Computed values

crystal	space group	case	theory	net moment [μB/atom]
CoCuPdPt	P4mm	parallel spin configuration	OFR2	0.62